Computed values

HSE06 run on CrWF6 [R-3] finished: sizes of the largest moments within atomic spheres (Cr) = 2.38 μB, sizes of the largest moments within atomic spheres (W) = 1.50 μB
HSE06 run on YBi2IrO8 [No. 65] finished: sizes of the largest moments within atomic spheres (Ir) = 0.90 μB, sizes of the largest moments within atomic spheres (O) = 0.18 μB
HSE06 run on Ce2CuO2Se2 [No. 137] finished: sizes of the largest moments within atomic spheres (Ce) = 0.67 μB, sizes of the largest moments within atomic spheres (Cu) = 0.10 μB
HSE06 run on CoF3 [No. 127] finished: sizes of the largest moments within atomic spheres (Co) = 3.17 μB [expt.: CoF3 (rhombohedral VF3 type, R-3c): ordered moment = 4.4 μB (for Co, neutron diffraction)]